Within hybrid DFT (HSE06), an In atom (bonded to 6 O at 2.13 to 2.19 Å; 5.0 Å into the amorphous InGa3Zn2O8 from the interface) in a stack of amorphous InGa3Zn2O8 capped with amorphous HfO2 (remark: one small model of the interface) is found to have an intrinsic-atomic-orbital (IAO) charge of In (ground state) of 1.20 e.
Within hybrid DFT (HSE06), an In atom (bonded to 4 O at 2.09 to 2.15 Å and 1 F at 2.10 Å; bonded to the added F; 0.8 Å into the amorphous InGaZnO4 from the interface) at an O vacancy with added 2 F (charge 0; 1.3 Å into the amorphous InGaZnO4 from the interface) in a stack of amorphous InGaZnO4 capped with amorphous SiO2 (remark: one small model of the interface) is found to have an intrinsic-atomic-orbital (IAO) charge of In (ground state) of 1.32 e.
An In atom (bonded to 6 O at 2.09 to 2.37 Å; 4.6 Å into the amorphous InGaZnO4 from the interface) in a stack of amorphous InGaZnO4 capped with amorphous Al2O3 was studied in hybrid DFT (HSE06) (remark: one small model of the interface), where its intrinsic-atomic-orbital (IAO) charge of In (ground state) equals 1.19 e.
Within hybrid DFT (HSE06), an In atom (bonded to 4 O at 2.06 to 2.20 Å and 1 N at 2.20 Å; bonded to the added N; 3.1 Å into the amorphous In3GaZn2O8 from the interface) at N on O's site with added H (charge 0; 2.4 Å into the amorphous In3GaZn2O8 from the interface) in a stack of amorphous HfO2 on amorphous In3GaZn2O8 (remark: one small model of the interface; a lower structure may be missing) is found to have an intrinsic-atomic-orbital (IAO) charge of In (ground state) of 1.16 e.
An In atom (bonded to 5 O at 2.10 to 2.20 Å; 6.7 Å into the amorphous InGa3Zn2O8 from the interface) in a stack of amorphous InGa3Zn2O8 capped with amorphous Al2O3 was studied in hybrid DFT (HSE06) (remark: one small model of the interface), where its intrinsic-atomic-orbital (IAO) charge of In (ground state) equals 1.27 e.
Within hybrid DFT (HSE06), an In atom (bonded to 7 O at 2.20 to 2.40 Å; 4.6 Å into the amorphous In2O3 from the interface) in a stack of amorphous HfO2 on amorphous In2O3 (remark: one small model of the interface) is found to have an intrinsic-atomic-orbital (IAO) charge of In (ground state) of 1.22 e.
An In atom (bonded to 4 As at 2.61 to 2.62 Å; 8.4 Å into the In0.5Ga0.5As from the interface) in a stack of Al2O3 on arsenic-terminated (001) In0.5Ga0.5As was studied in hybrid DFT (HSE06) (remark: one small model of the interface; the alloy is an ordered stand-in), where its intrinsic-atomic-orbital (IAO) charge of In (ground state) equals 0.24 e.